Ba7Bi4O (#12), conduction electrons; r²SCAN with spin–orbit coupling (remark: The undoped crystal's own electrons and holes change the coefficient by 10 μV/K or more up to 10¹⁸ per cm³ at 900 K, and the second set's often at heavier doping and lower temperature too. Those values hang on the gap, and on giving electrons and holes the same relaxation time. r2SCAN usually makes a gap too narrow. HSE06 gives these bands a gap of 1.09 eV); thermopower at 300 K for a doping level of 1e+18 cm⁻³: -594 uV/K; thermopower at 300 K for a doping level of 1e+19 cm⁻³: -396 uV/K; thermopower at 300 K for a doping level of 1e+20 cm⁻³: -208 uV/K; thermopower at 300 K for a doping level of 1e+21 cm⁻³: -54 uV/K
Mg2FeSbO6 (#146); r²SCAN+U; Mg RMS displacement per axis at 298 K: 0.070 Å; Fe RMS displacement per axis at 298 K: 0.062 Å; Sb RMS displacement per axis at 298 K: 0.051 Å; O RMS displacement per axis at 298 K: 0.069 Å
MoO3 (#7); r²SCAN; n for E ∥ (θ = 73° from z, φ = 0° from x): 1.949; n for E ∥ (θ = 17° from z, φ = 180° from x): 2.499; refractive index for light polarized along the b axis: 2.554; vs measured: MoO3 (Pnma): refractive index 2.3
W3MoS8 (P-6m2); HSE06 with spin–orbit coupling; intrinsic carrier density at 600 K: 2.1e+14 cm^-3; intrinsic carrier density at 900 K: 2.6e+16 cm^-3